First-principles data

Q: What does r²SCAN give for the yttrium germanide Y₃Ge (P4₂/n)?
A: The states at the Fermi level is 0.78 per eV per atom.